Computed values

crystal & space group & theory & shortest distance from Se to its first shell of neighbours [Å] & longest distance from Se to its first shell of neighbours [Å] \\
\hline
SbSeCl & C2/m & HSE06+D3 & 2.600 & 2.765 \\
In$_4$HgSeTe$_2$ & P2/m & r²SCAN & 2.920 & 2.989 \\
Mo2SeTe3 & Pm & r2SCAN+D3(BJ) & 2.500 & 2.525 \\
Al2SSe2 & Cc & r²SCAN & 2.421 & 2.440 \\